Computed values

We ran transition-state theory on rev-vdW-DF2//r²SCAN+rVV10 (no better than guessing on published processes) on the initial uptake of tricarbonyl(1,3-cyclohexadiene)ruthenium after the inhibitor acetic acid (100 Pa; a layer with a one-molecule gap in each cell wherever it stays) on bare TiN(100) against amorphous SiO₂ terminated by 4.1 OH per nm² (precursor supplied at 10 Pa) (remark: this method missed its lab check on sticking probabilities; first steps on ideal surfaces, not a film's selectivity; one patch of a glass that a learned potential made; the limits are for a further step that takes 1 s or no time; the slab has a lower form; this approach missed its lab check on selectivity; uptake on TiN(100) is rough) and found that its lower bound of log10 of the TiN(100)-to-SiO₂ uptake-rate ratio at 150 °C is -1.5 and its upper limit of the common logarithm of the ratio of the uptake rate on the (100) surface of TiN to that on SiO₂ at 150 °C is 4.0.